Crystal; Space group; Case; Theory; Remark; Result
UNCl; P4/nmm, no. 129; C substituting for N, site fraction 1/8; OFR2; -; "net spin moment of the cell 15 μB; largest spin moment on one atom 1.913 μB"
Hg5S2Se2Te; I-4m2, no. 119; (100) surface, 6.5 Å thick film; r2SCAN meta-GGA; -; ionization potential 5.32 eV
FeCo4PdPt5Cu; Pm, no. 6; -; DFT (PBEsol); -; volume 13.1 Å³ per atom
HfZr2S6; R-3; -; HSE06+D3; -; "lattice constant a 6.315 Å; lattice constant c 18.05 Å; density 4.423 g/cm³; mean distance to the nearest neighbour 2.538 Å; mean spacing of the layers 6.015 Å"
Pt6Cu3NiAl6; I4mm, no. 107; -; vdW-DF-C09; doubtful: it includes the strain energy of another functional's geometry; energy of mixing from Pt3Cu2Al3 and Pt3Ni2Al3 in the P4mm structure -14.79 meV/atom
HfPt2S2Se4; P3m1, no. 156; P substituting for S (next to 3 Hf), site fraction 1/8; OFR2; -; "calculated widest gap near the Fermi level 0.348 eV; calculated gap between filled and empty levels 0.000 eV"
Cd5HgTe6; P31m, no. 157; -; HSE06 hybrid DFT; -; calculated band gap 1.26 eV
CsAgPbF6; P312, no. 149; -; HSE06 hybrid DFT; -; "calculated widest gap near the Fermi level 3.477 eV; calculated gap between filled and empty levels 3.477 eV"
Hf2WGa3; R-3m; -; N12; -; volume 16.8 Å³ per atom
Zr10Ga6C; P-31m, no. 162; Ti substituting for Zr (site 3 of 3), Ti doping level: 10%; r2SCAN meta-GGA; -; "lattice constant a 8.067 Å; lattice constant c 5.719 Å; mean distance from the doped site to its nearest neighbour 2.138 Å; change in volume per atom -1.553 %"
LuPb2; I4/mmm, no. 139; (101) surface, 3.6 Å thick film; MS-B86bl; -; density of states within about 0.2 eV of the Fermi level 0.682 states/eV per atom
SrCuAs; P-6m2, no. 187; (11-20) surface, 10.4 Å thick film; DFT (PBEsol); -; electron affinity 2.82 eV
LiHTe; Pmc21, no. 26; P substituting for Te (site 2 of 2), P doping level: 12.5%; DFT (PBEsol); -; "lattice constant c 8.660 Å; mean distance from the doped site to its nearest neighbour 1.437 Å"
HgZn3S4; P3m1, no. 156; -; HSE06 hybrid DFT; -; volume 21.4 Å³ per atom
ZrSn4S10; -; Cl substituting for S (site 2 of 5) in a sheet, site fraction 1/20; TM; doubtful; "net spin moment of the cell 0.333 μB; largest spin moment on one atom 0.042 μB"
Ca2Pb; Pnma, no. 62; (100) surface, 11.0 Å thick film; DFT-LDA; doubtful: it includes the strain energy of another functional's geometry; surface energy 0.74 J/m²